Calculated properties

Calculations on TaNb3P3N (space group Cm) with MS0 (remark: doubtful: it includes the strain energy of another functional's geometry) yield an energy relative to the composition-weighted average of TaNb3P4 and TaNb3N4 in their Cm forms of 152.3 meV atom⁻¹.